First-principles data

the transition state for diffusion of F into the Al-terminated θ-CuAl2(001) surface, the most weakly bound atom of an adsorbed layer of 5.5 F atoms/nm² (4 per cell), with the others left on the surface, between its most stable site up to 2.15 Å deep and that 2.15 to 5 Å deep by rev-vdW-DF2 => Δr<sub>max</sub> of the host atoms (due to all F in the cell) 0.75 angstrom, host-lattice strain energy per cell due to all F atoms 1.28 eV
gaseous CdC13H31NP2Se2, the monomer of Cd2(C12H28NP2Se2)2(Me)2 (C12H28NP2Se2 has SMILES CC(C)P(=[Se])(N=P([Se-])(C(C)C)C(C)C)C(C)C), from the crystal structure (P-1, Z = 1, primitive cell) by rev-vdW-DF2 => electric dipole moment 5.56 D
NiAl (Pm-3m, no. 221), under (112)[11-1] shear, all other stress components relaxed by r²SCAN (remark: past the first instability in r2SCAN) => Cauchy shear stress at 14% shear strain 10.2 GPa, Cauchy shear stress at 17.5% shear strain 12.9 GPa, Cauchy shear stress at 21% shear strain 15.4 GPa, Cauchy shear stress at 24.5% shear strain 17.2 GPa, Cauchy shear stress at 28% shear strain 18.1 GPa, Cauchy shear stress at 31.5% shear strain 18.2 GPa
AlN, Sb<sub>N</sub> center, μ<sub>tot</sub>(q = +2) = 2 μB, μ<sub>tot</sub>(q = +1) = 1 μB by HISS (remark: the spin is unsure; this method missed its lab check) => (+/2+) double donor level above the valence band 1.74 eV, (+/2+) double donor level below the conduction band 4.88 eV